IrAgZn4Si2 (P-6m2, no. 187) was studied in mBEEF, where its formation energy per atom equals 0.00 eV per atom. Within revTPSS, Cd2HgSe2Te (Cm, no. 8) (remark: doubtful: it includes the strain energy of another functional's geometry) is found to have a formation energy per atom of -0.36 eV per atom. Within DFT-PBEsol, calcium iron hydride (Ca2FeH6) (Fm-3m, no. 225) is found to have a formation energy per atom of -0.62 eV per atom. Within SevenNet-0 (machine-learned potential), silver antimonate (AgSbO3) (C2/m, no. 12) is found to have a formation energy per atom of -1.05 eV per atom. Within DFT-r2SCAN, TiNbN2 (Pmma) is found to have a formation energy per atom of -1.56 eV per atom. Within DFT-HSE06, Ti3Zn2Sn (P4/mmm, no. 123) is found to have a formation energy per atom of -0.16 eV per atom. Ti6InSn (P-6m2) was studied in DFT-PBEsol, where its formation energy per atom equals -0.27 eV per atom. Within DFT-PBEsol, HfPdAgCd (F-43m, no. 216) is found to have a formation energy per atom of -0.32 eV per atom. Within DFT (LDA), hexagonal Sc3In (remark: doubtful: it includes the strain energy of another functional's geometry) is found to have a formation energy per atom of -0.32 eV per atom. Zr6AlGa2N3 (C2/m, no. 12) was studied in r²SCAN+D3(BJ)-ATM+SOC (remark: doubtful: it includes the strain energy of another functional's geometry), where its formation energy per atom equals -1.23 eV per atom. Rb3Sc2AlSb3H3 (R3, no. 146) was studied in DFT (LDA), where its formation energy per atom equals -0.45 eV per atom. Within DFT-PBEsol, AgCu5 (P4/mmm, no. 123) is found to have a formation energy per atom of 0.05 eV per atom.